{"formula": "monoclinic Ga6P5Sb", "sg": "Cm", "case": "(010) surface plane, 11.7 Å film", "xc": "mBEEF", "remark": "doubtful: it includes the strain energy of another functional's geometry", "surface energy per unit area [J m-2]": 0.85}